monoclinic ordered W₀.₅Mo₀.₅SSe (Cm, monoclinic) / PBE+D3(BJ) / average interlayer spacing: 6.229 Å
monoclinic BiSb₃S₃Te₃ (Cm, monoclinic) / PBE+D3(BJ) / average interlayer spacing: 9.504 Å
InAlSe2Te (Cm) / PBE+D3(BJ) / average interlayer spacing: 9.632 Å
monoclinic WMo₂Re₂S₁₀ (Cm, monoclinic) / PBE+D3(BJ) / average interlayer spacing: 5.990 Å
monoclinic AlB₅N₆ (Cm, monoclinic) / rev-vdW-DF2 / average interlayer spacing: 5.898 Å
monoclinic NbWO₄ (Cm, monoclinic) / PBE+D3(BJ) / average interlayer spacing: 4.912 Å
VSnSe4 (P2/m) / PBE+D3(BJ) / average interlayer spacing: 5.673 Å
monoclinic ZrPtS₂Se₂ (Pm, monoclinic) / PBE+D3(BJ) / average interlayer spacing: 5.766 Å
Sn3S4Se2 (C2/m) / PBE+D3(BJ) / average interlayer spacing: 5.908 Å
monoclinic W₂MoS₃Se₃ (Cm, monoclinic) / PBE+D3(BJ) / average interlayer spacing: 6.227 Å
monoclinic VPtSe₂Te₂ (Cm, monoclinic) / PBE+D3(BJ) / average interlayer spacing: 5.679 Å
ZrPtS2Te2 (Pm) / rev-vdW-DF2 / average interlayer spacing: 6.169 Å
NbWSe4 (C2/m) / PBE+D3(BJ) / average interlayer spacing: 6.298 Å
monoclinic ordered Hf₀.₅Ti₀.₅SSe (Pm, monoclinic) / PBE+D3(BJ) / average interlayer spacing: 5.818 Å
orthorhombic ordered GeSe₀.₅Te₀.₅ (Pmc2₁, orthorhombic), isolated sheet, number of layers: 3 / r²SCAN+rVV10 (remark: doubtful: the cells may differ in a second way, such as a distortion that only some of them made, so their differences needn't come from the stated change) / average interlayer spacing: 6.020 Å
monoclinic CrNbS₄ (Cm, monoclinic) / PBE+D3(BJ) / average interlayer spacing: 5.778 Å
monoclinic SnGeS₃ (P2₁/c, monoclinic) / rev-vdW-DF2 / average interlayer spacing: 6.992 Å
monoclinic In₃Ga₃Se₂Te₄ (Cm, monoclinic) / r²SCAN+D3(BJ) / average interlayer spacing: 7.638 Å
monoclinic ordered BiSbSe₀.₅S₁.₅Te (Pm, monoclinic) / PBE+D3(BJ) / average interlayer spacing: 9.488 Å
monoclinic ordered In₀.₇₅Ga₀.₂₅Te₀.₅Se₀.₅ (Cm, monoclinic) / PBE+D3(BJ) / average interlayer spacing: 8.550 Å
GeBiSbTe4 (Pm) / rev-vdW-DF2 / average interlayer spacing: 13.82 Å
monoclinic BiSb₃Se₂Te₄ (Cm, monoclinic) / PBE+D3(BJ) / average interlayer spacing: 9.812 Å
monoclinic InGa₅Te₆ (Cm, monoclinic) / r²SCAN+D3(BJ) / average interlayer spacing: 8.549 Å
monoclinic BiSbSTe₂ (C2/m, monoclinic) / PBE+D3(BJ) / average interlayer spacing: 9.720 Å
WMoS3Se (Cm) / r²SCAN+D3(BJ) / average interlayer spacing: 6.283 Å
monoclinic As₄P₃I₃ (Cm, monoclinic) / PBE+D3(BJ) / average interlayer spacing: 7.063 Å
monoclinic ordered W₀.₅Mo₀.₅Te₂ (Cm, monoclinic) / r²SCAN+rVV10 / average interlayer spacing: 7.128 Å
monoclinic ordered SnS₀.₇₅Se₀.₂₅ (Pm, monoclinic) / rev-vdW-DF2 / average interlayer spacing: 11.42 Å
Sn5S7Se3 (Cm) / PBE+D3(BJ) / average interlayer spacing: 5.886 Å
monoclinic ordered BiSbSe₀.₅Te₂.₅ (C2/m, monoclinic) / PBE+D3(BJ) / average interlayer spacing: 9.945 Å
monoclinic ordered WS₁.₅Se₀.₅ (Cm, monoclinic) / rev-vdW-DF2 / average interlayer spacing: 6.285 Å
monoclinic ordered AsSbSe₁.₅Te₁.₅ (Cm, monoclinic) / PBE+D3(BJ) / average interlayer spacing: 5.983 Å